Simulation summary

Nb3Al2N (P4132, no. 213) by r2SCAN meta-GGA => volume per atom 14.5 Å³/atom